Calculated properties

According to PBEsol, TaCe$_3$O$_6$Cl$_3$ (P6$_3$/m) has a net magnetic moment μ of 0.15 Bohr magnetons per atom. At the r²SCAN level, SnSi3C4 (P-43m) shows an elastic stiffness constant C$_{44}$ of 202.9 GPa, a Poisson's ratio ν$_H$ in the Hill approximation of 0.186, an empirical Vickers hardness estimate of 24.12 GPa, a longitudinal acoustic velocity (polycrystalline average) of 9.594 km/s, a v$_t$ (polycrystal) of 5.960 km/s and a Debye temperature (elastic) of 864.4 K. According to SevenNet-l3i5 (machine-learned potential), Ta$_2$LaCeTe$_2$ (P4mm) has a lowest optical-branch frequency at the BZ center (negative for an imaginary mode) of 27.72 cm^-1. At the r²SCAN level, Ti3B2Si (P63/mmc) (+1.6% biaxial strain in the (0001) plane) shows a computed electronic band gap of 0.00 eV.